We ran r2SCAN meta-GGA on ZrSi2-type hafnium disilicide (remark: not checked against measurements) and found that its a-axis Drude plasma energy squared is 18.4 eV², its square of the intraband plasma energy along the b axis is 7.29 eV² and its square of the intraband plasma energy along the c axis is 21.7 eV².